Simulation summary

Within SevenNet-l3i5 (machine-learned potential), SnSrF4 (R-3m) is found to have a lowest zone-centre optic mode frequency (negative when imaginary) of -63.86 1/cm.